With GW (G0W0@r²SCAN), we obtain for zinc-blende aluminum phosphide (F4̄3m, No. 216) (start: r²SCAN) a calculated E_gap of 2.65 eV. As measured, it has a band gap of 2.43 eV (zinc blende, 298 K).

Calculations on the pyroxene-type BiGaO₃(0 0 1) surface with band alignment in G0W0 (on r²SCAN's bands) yield an ionization energy (G0W0) of 7.57 eV and a depth of the G0W0 quasiparticle conduction band edge below the vacuum level of 4.10 eV.

Calculations on Ta₂Al (I4/mcm, No. 140) with r²SCAN yield an average volume per atom of 17.1 Å³ per atom.

With r²SCAN, we obtain for the Na₂Se₂O₇(1 0 0) surface (P1̄, No. 2) a γ_surf of 0.17 J/m2.

Calculations on epsilon-bismuth oxide (Pccn, No. 56) with r²SCAN yield an ε_elec from r2SCAN of 5.13.

Calculations on Co₃₂NiB₃₁ (Pm, No. 6) (spin-unpolarized) with r²SCAN yield an average volume per atom of 7.7 Å³ per atom.

Calculations on Cu4SiP8 (I41/a) with GGA-PBEsol yield a formation enthalpy of -0.17 eV atom⁻¹.

With HSE, we obtain for calcium pyroantimonate (Fd3̄m, No. 227) an electron complexity factor (HSE06) of 1, a minimum eigenvalue of the electron effective mass tensor at the HSE06 level of 0.31 m₀, a maximum eigenvalue of the electron effective mass tensor at the HSE06 level of 0.31 m₀, an assured electron Fermi-surface complexity factor N_v*K* at the HSE06 level of 1, an assured HSE06 electron DOS effective mass of 0.30 m₀ and a smallest HSE06 direct gap between the first and second conduction bands near the band edge (up to 5 eV) of 4.39 eV.

With r²SCAN, we obtain for the dilute limit of Sn doping in Ti₈C₂N (C2/m, No. 12) an E_sol(Sn) of 1.11 eV, a solution energy of Sn at the solubility limit of 2.43 eV and a ΔV per Sn atom of 3.5 Å³.

With DD-r²SCANH with spin-orbit coupling, we obtain for CaZrV₂O₈ (I4̄m2, No. 119) a calculated E_gap of 4.84 eV.

With r²SCAN, we obtain for AgCu₂SbS₄ (I4̄2m, No. 121) a bulk modulus of 69 GPa.

With r²SCAN, we obtain for the (001) surface of Lu3Ir3Ga8 (Immm) a work function φ of 4.17 eV.

Calculations on Nb₂Te₂Se (P2₁/m, No. 11) with r²SCAN+rVV10 yield a formation enthalpy of -0.66 eV atom⁻¹.

Calculations on the Pb₅Bi₂S₈(0 0 1) surface (C2/m, No. 12) with r²SCAN yield a γ_surf of 0.18 J/m2.

Calculations on half-Heusler ZrNiBi with r²SCAN+rVV10 yield a bulk modulus of 120 GPa.

With r²SCAN+rVV10, we obtain for C₂H₆P₂S₆ (P2₁/c, No. 14) a bulk modulus of 11 GPa.

With r²SCAN+rVV10, we obtain for Sc₃ZrO (P4/mmm, No. 123) an average volume per atom of 18.7 Å³ per atom.

With r²SCAN, we obtain for the (310) surface of Ni2GeO4 (Fd-3m) a γ_surf of 1.80 J/m2.

With r²SCAN+rVV10, we obtain for the AgCdInSe₃(0 1 0) surface (Cc, No. 9) a γ_surf of 0.45 J/m2.

Calculations on Ti₃₀V₆C₃₆O (Cm, No. 8) (spin-unpolarized) with r²SCAN yield an average volume per atom of 9.9 Å³ per atom.

Calculations on Ca2Ir3O8 (C2/m) with r²SCAN yield a net spin moment of 0.00 μ_B/atom.

Calculations on ZrWO4 (I41/amd) with r²SCAN+rVV10 yield a modulus of elasticity in shear of 138 GPa and an elastic modulus (E) of 357 GPa.

Calculations on CuBe₄Cd₃Sn₈P₁₆ (I4̄, No. 82) with r²SCAN yield a bulk modulus of 73 GPa.

Calculations on the CsRbSn₂O₃(0001) surface (R3̄m, No. 166) with r²SCAN+rVV10 yield an electron affinity at the semilocal level of 1.28 eV and a semi-local DFT ionization potential (IP) of 2.45 eV.